We ran DD-r2SCANH on C12H12O4 (C2/m) and found that its computed bandgap energy is 8.14 eV.
We ran LDA on cubic sodium scandium fluoride Na3ScF6 (Fm-3m) and found that its computed bandgap energy is 5.61 eV.
We ran PBE0-1/3+SOC on trigonal P4Se7Si (P-3m1) and found that its computed bandgap energy is 0.64 eV.
We ran LAK on tetragonal AgBaHfNaS4 (P-42c) and found that its computed bandgap energy is 2.29 eV.
When Ti2Tl3 (Fdd2) (+2.4% shear strain between [001] and [010]) is calculated with PBEsol, the computed bandgap energy is 0.00 eV.
When CdAl2O4 (Imma) (+3% biaxial strain in the (001) plane) is calculated with HSE06, the computed bandgap energy is 3.54 eV.
We ran PBEsol+DMFT on tetragonal intermetallic Mo2FePt9 (P4/mmm) and found that its computed bandgap energy is 0.00 eV.
We ran HSE06 on Rb2InH5 (P4/mmm) (on the lattice of K2InH5) and found that its computed bandgap energy is 2.30 eV.
We ran DD-RSH-CAM on orthorhombic magnesium gallium tin nitride MgGa2SnN4 (Pmm2) (-2.4% uniaxial strain along [010]) and found that its computed bandgap energy is 1.91 eV.
When orthorhombic intermetallic RuNi5 (Cmmm) is calculated with PBEsol+DMFT, the computed bandgap energy is 0.00 eV.
When triclinic intermetallic Hf2Zr2RuRh3 (P1) is calculated with HISS, the computed bandgap energy is 0.00 eV.
When CH4N2O (Pnma) is calculated with r2SCAN+D3(BJ)-ATM+SOC, the computed bandgap energy is 5.79 eV.
We ran PBEsol on cubic intermetallic TiIrRhCd (F-43m) and found that its computed bandgap energy is 0.00 eV.
When ZrTaAu8 (P4/m) is calculated with HSEsol, the computed bandgap energy is 0.00 eV.
We ran MVS on Ta3In2 (R-3m) (at 2 GPa) and found that its computed bandgap energy is 0.00 eV.
We ran OFR2 on tetragonal intermetallic TiPd2 (I4/mmm) (at 5 GPa) and found that its computed bandgap energy is 0.00 eV.